adsorbate-free Cu(111), surface Cu atom (bonded to 9 Cu, and to N of the adsorbate; 0.2 Å above the adsorbate-free surface's top heavy atom) beside the adsorbed product of the step NMe2* → MeN=CH2* + H* (earlier: NMe2 is adsorbed alone), coverage 1.14 per nm²; r2SCAN ΔSCF on r2SCAN+rVV10 geometries (remark: its lab check passed, but had no case like this; the product may have lower forms); Cu 2p3/2 BE (vs. EF, one-point calibration to experiment): 932.54 eV; EB(Cu 2p3/2) − EB(substrate Cu 2p3/2): -0.26 eV; initial-state contribution to the substrate-referenced copper 2p3/2 binding-energy shift: -0.18 eV; Cu 2p3/2 core-level shift from the substrate line (final-state part only): -0.08 eV
hydroxylated α-Al2O3(0001) with a bridging OH density of 15.3 nm⁻², band of the O-H stretch of hydrogen-bonded OH bonded to two Al (the higher in wavenumber of 2 such; 3 modes per cell) at the reacting site after the step O-H* + Si(nPr)Cl3 → O-Si(nPr)Cl2* + HCl, 1.4 nm² cell; rev-vdW-DF2 (remark: the product may have lower forms); average bond length for the stretching mode: 0.973 angstrom
wet-etch step in which aqueous HF2⁻ breaks the Mo-O bond of the MoO3 cluster model MoO2(OH)-OMoO2OH, 2 further explicit waters, etchant at 1 mol/L, an alternative to the lowest path found, a path on which the metal first binds the new group; ωB97M-V/SMD//B3LYP-D4 (remark: this method missed its lab check; the metal has fewer neighbors than in many solids, so may react far more easily than its film; the metal may hold too few waters; ωB97M-V's barriers on metals are below measured ones; forms with a further bridge, which can be much lower, were left out); overall free-energy barrier ΔG‡ (25 °C, largest climb from the reactants or any earlier minimum): 33.6 kJ mol⁻¹
tungsten disilicide (space group I4/mmm), free-standing 2.95 nm thick (110) film, 13 atomic layers, 300 K, current along [1-10]; r2SCAN meta-GGA (remark: not checked against measurements); width-normalized ballistic conductance at ΔEF = -0.2 eV: 9.67 G₀/nm; width-normalized ballistic conductance at ΔEF = -0.1 eV: 7.44 G₀/nm; width-normalized ballistic conductance at ΔEF = +0.1 eV: 10.0 G₀/nm; width-normalized ballistic conductance at ΔEF = +0.2 eV: 11.0 G₀/nm
the gas-phase oxidative addition Ir(hfac)(CO)2 + N2H4 → Ir(hfac)(NH2)2(CO)2, hfac: hexafluoroacetylacetonate; transition-state theory with Eckart tunneling on PW6B95-D3(BJ)//ωB97X-D3(BJ) (remark: the same calculation in ωB97M-V missed its lab check on rates; spin-contaminated; may be far slower at low pressure); log10 of the high-pressure-limit rate constant (cm³ molecule⁻¹ s⁻¹) at 100 °C: -38.8; log10 of the high-pressure-limit rate constant (cm³ molecule⁻¹ s⁻¹) at 200 °C: -33.7; log10 of the high-pressure-limit rate constant (cm³ molecule⁻¹ s⁻¹) at 300 °C: -30.3; log10 of the high-pressure-limit rate constant (cm³ molecule⁻¹ s⁻¹) at 400 °C: -27.8
CH2NC on the Ni-terminated (100) surface of δ-Ni2Si (axes b < a < c) bearing 15.3 Si atoms per nm², 1.05 nm² cell; RPBE//rev-vdW-DF2 (remark: the same calculation in rev-vdW-DF2 missed its lab check on clean surfaces); E_form (ref. CH4(g), NH3(g), H2(g)): 4.14 eV; ΔE_ads relative to the clean surface (positive = weaker adsorption): 0.04 eV
diffusion of the Mo vacancy along the coincidence interface of tetragonal MoSi2(110) with Ti-terminated TiN(111), matched at 4:9 surface cells, rotated by 0.1°, TiN strained by 0.9% and 0.6%; r2SCAN meta-GGA (remark: this method missed its lab check; an idealized interface); segregation energy referenced to the identical defect in bulk MoSi2 (negative values favor segregation): -1.99 eV
clean InP(110) surface, reaction Te (adatom) + P (top layer) → Te (top layer) + P (adatom) (incorporation of an adatom), 1.47 nm² cell; ωB97M-V//r2SCAN+rVV10 (remark: not checked against measurements); incorporation energy ΔE (exothermic negative): 0.26 eV